Computed values

cubic BAs, substitutional C on the As site, T_d configuration in charge state -1 by HSE06 at r2SCAN's lattice => mean C–B distance over 4 neighbors of the defect C atom in a 64-site cell with one k-point 1.728 angstrom